Calculated properties

## XeIBr in #14
r²SCAN+rVV10 results
Debye mean of the sound speeds: 0.98 km/s
highest sound speed in any direction: 2.35 km/s
lowest sound speed in any direction: 0.59 km/s
acoustic impedance of a polycrystal: 6.9 MRayl
least lattice thermal conductivity at 300 K by Cahill's model: 0.15 W/(m K)

## MgNb2O4 in #44
r²SCAN results
Debye mean of the sound speeds: 4.98 km/s
highest sound speed in any direction: 8.84 km/s
lowest sound speed in any direction: 3.78 km/s
acoustic impedance of a polycrystal: 44.5 MRayl
least lattice thermal conductivity at 300 K by Cahill's model: 1.43 W/(m K)

## K2Al2Sb2O7 in #166
r²SCAN results
Debye mean of the sound speeds: 2.61 km/s
highest sound speed in any direction: 6.24 km/s
lowest sound speed in any direction: 1.56 km/s
acoustic impedance of a polycrystal: 16.7 MRayl
least lattice thermal conductivity at 300 K by Cahill's model: 0.74 W/(m K)

## La4Ac2O6Te3 in #139
GGA-PBEsol results
Debye mean of the sound speeds: 2.41 km/s
highest sound speed in any direction: 4.52 km/s
lowest sound speed in any direction: 1.78 km/s
acoustic impedance of a polycrystal: 29.6 MRayl
least lattice thermal conductivity at 300 K by Cahill's model: 0.56 W/(m K)

## Na2Sr2PbO5 in #2
r²SCAN results
Debye mean of the sound speeds: 3.21 km/s
highest sound speed in any direction: 5.35 km/s
lowest sound speed in any direction: 2.63 km/s
acoustic impedance of a polycrystal: 28.6 MRayl
least lattice thermal conductivity at 300 K by Cahill's model: 0.90 W/(m K)

## Ca3Mg2Cu2As4 in #164
r²SCAN+rVV10 results
Debye mean of the sound speeds: 3.63 km/s
highest sound speed in any direction: 5.88 km/s
lowest sound speed in any direction: 3.17 km/s
acoustic impedance of a polycrystal: 23.3 MRayl
least lattice thermal conductivity at 300 K by Cahill's model: 0.80 W/(m K)

## Ce2N2S in #164
r²SCAN results
Debye mean of the sound speeds: 3.49 km/s
highest sound speed in any direction: 5.83 km/s
lowest sound speed in any direction: 2.90 km/s
acoustic impedance of a polycrystal: 36.1 MRayl
least lattice thermal conductivity at 300 K by Cahill's model: 0.87 W/(m K)

## BaB2S4 in #97
r²SCAN results
Debye mean of the sound speeds: 2.89 km/s
highest sound speed in any direction: 6.92 km/s
lowest sound speed in any direction: 2.09 km/s
acoustic impedance of a polycrystal: 15.4 MRayl
least lattice thermal conductivity at 300 K by Cahill's model: 0.68 W/(m K)

## PtGeS in #29
r²SCAN results
Debye mean of the sound speeds: 3.30 km/s
highest sound speed in any direction: 5.63 km/s
lowest sound speed in any direction: 2.68 km/s
acoustic impedance of a polycrystal: 50.4 MRayl
least lattice thermal conductivity at 300 K by Cahill's model: 0.85 W/(m K)

## CsCl-type TiBe
r²SCAN results
remark: metallic, and in good metals electrons carry most of the heat
Debye mean of the sound speeds: 5.10 km/s
highest sound speed in any direction: 8.84 km/s
lowest sound speed in any direction: 3.50 km/s
acoustic impedance of a polycrystal: 30.1 MRayl
least lattice thermal conductivity at 300 K by Cahill's model: 1.36 W/(m K)

## cubic CsSnBr3 in Pm-3m
r²SCAN+rVV10 results
Debye mean of the sound speeds: 1.69 km/s
highest sound speed in any direction: 3.63 km/s
lowest sound speed in any direction: 1.17 km/s
acoustic impedance of a polycrystal: 12.7 MRayl
least lattice thermal conductivity at 300 K by Cahill's model: 0.30 W/(m K)

## K2UO4 in #55
r²SCAN results
Debye mean of the sound speeds: 2.49 km/s
highest sound speed in any direction: 6.48 km/s
lowest sound speed in any direction: 1.79 km/s
acoustic impedance of a polycrystal: 22.1 MRayl
least lattice thermal conductivity at 300 K by Cahill's model: 0.69 W/(m K)

## AcPdSn in #44
r²SCAN results
remark: metallic, and in good metals electrons carry most of the heat
Debye mean of the sound speeds: 1.91 km/s
highest sound speed in any direction: 3.67 km/s
lowest sound speed in any direction: 1.55 km/s
acoustic impedance of a polycrystal: 30.8 MRayl
least lattice thermal conductivity at 300 K by Cahill's model: 0.41 W/(m K)

## PdZrSe2S2 in P-3m1
r²SCAN+rVV10 results
Debye mean of the sound speeds: 2.09 km/s
highest sound speed in any direction: 5.06 km/s
lowest sound speed in any direction: 1.38 km/s
acoustic impedance of a polycrystal: 18.9 MRayl
least lattice thermal conductivity at 300 K by Cahill's model: 0.53 W/(m K)

## Li2GeS3 in #36
r²SCAN results
Debye mean of the sound speeds: 2.87 km/s
highest sound speed in any direction: 5.88 km/s
lowest sound speed in any direction: 2.21 km/s
acoustic impedance of a polycrystal: 12.3 MRayl
least lattice thermal conductivity at 300 K by Cahill's model: 0.70 W/(m K)

## PdAu2O4 in #65
r²SCAN results
Debye mean of the sound speeds: 1.73 km/s
highest sound speed in any direction: 5.56 km/s
lowest sound speed in any direction: 1.08 km/s
acoustic impedance of a polycrystal: 30.9 MRayl
least lattice thermal conductivity at 300 K by Cahill's model: 0.61 W/(m K)

## Cs2K2ZnP2 in #166
r²SCAN+rVV10 results
Debye mean of the sound speeds: 1.80 km/s
highest sound speed in any direction: 3.68 km/s
lowest sound speed in any direction: 1.37 km/s
acoustic impedance of a polycrystal: 8.9 MRayl
least lattice thermal conductivity at 300 K by Cahill's model: 0.31 W/(m K)

## ZrGeO4 in #141
r²SCAN results
Debye mean of the sound speeds: 4.51 km/s
highest sound speed in any direction: 9.08 km/s
lowest sound speed in any direction: 2.74 km/s
acoustic impedance of a polycrystal: 42.1 MRayl
least lattice thermal conductivity at 300 K by Cahill's model: 1.32 W/(m K)

## RhBO3 in R-3c
r²SCAN results
Debye mean of the sound speeds: 4.87 km/s
highest sound speed in any direction: 9.29 km/s
lowest sound speed in any direction: 3.65 km/s
acoustic impedance of a polycrystal: 48.1 MRayl
least lattice thermal conductivity at 300 K by Cahill's model: 1.57 W/(m K)

## IrPS in #31
r²SCAN results
Debye mean of the sound speeds: 3.99 km/s
highest sound speed in any direction: 7.12 km/s
lowest sound speed in any direction: 2.89 km/s
acoustic impedance of a polycrystal: 56.6 MRayl
least lattice thermal conductivity at 300 K by Cahill's model: 1.03 W/(m K)